Computed values

HSE06@PBE predicts that Al5P4As [Cm] has a computed E_gap of 2.19 eV.

DFT-r2SCAN gives cubic Pd1 Pt3 Sn4 Ti4 [P-43m, cubic] (+4.5% [110]/[001] shear strain) an average nearest-neighbor distance of 2.636 Å, a smallest first-neighbour distance of titanium of 2.621 Å and a longest center-to-vertex distance in the Ti coordination polyhedron of 2.765 Å.

DFT-PBE gives tetragonal Nb1 O6 Pb2 Sn1 [P4/mmm, tetragonal] a density of electronic states g(E) within roughly 0.2 eV on either side of the Fermi level of 0.374 states/eV per atom.

HSEsol gives cubic perovskite CsMgF3 a computed E_gap of 8.95 eV.

PET-OMat-S (machine-learned potential) gives trigonal Mg3 Se1 Te2 [P-3m1, trigonal] a lowest optical-branch frequency at the BZ center (negative for an imaginary mode) of 59.39 1/cm.

TPSS predicts that cubic SrSnO3 has a conduction-band effective mass of 0.20 m_e.

DFT (LDA) predicts that Na2CaH2Cl2 [P4/mmm] has an E_f of -1.21 eV/atom.

DFT-PBE gives trigonal ordered MnS0.5Te0.5 [P3m1, trigonal] (at a pressure of 1.5 GPa) a cell parameter a of 4.141 Å, a c of 6.942 Å, a density ρ of 4.341 g/cc, an average nearest-neighbor distance of 2.476 Å and a ⟨d⟩ from the Mn site to its 4 NNs of 2.571 Å.

r2SCANh+D4 gives orthorhombic Al3 As1 P2 [Imm2, orthorhombic] a computed E_gap of 2.28 eV.

LAK predicts that orthorhombic C3 Nb2 Ta1 [Immm, orthorhombic] (uniaxially strained by -2.25% along [001]) has a density of electronic states g(E) within roughly 0.2 eV on either side of the Fermi level of 0.316 states/eV per atom.

GLLB-SC gives a two-dimensional crystal of Mo4 S6 Se1 Te1 (biaxial strain ε_∥ = +1.5%) a computed E_gap of 2.00 eV.

DFT-PBEsol gives 4H-Cu [P63/mmc, hexagonal] a lowest optical-branch frequency at the BZ center (negative for an imaginary mode) of 83.93 1/cm.